DFT results

TlKBr2 in P4/mmm, #123 by PBEsol's bands and phonons, by Fröhlich's formula → Fröhlich coupling α of the more strongly coupled carrier 4.2
InK3Br3Cl in Pm-3m, #221 by PBEsol's bands and phonons, by Fröhlich's formula → Fröhlich coupling α of the more strongly coupled carrier 6.1
KNa2Sb in Fm-3m by PBEsol's bands and phonons, by Fröhlich's formula → Fröhlich coupling α of the more strongly coupled carrier 1.2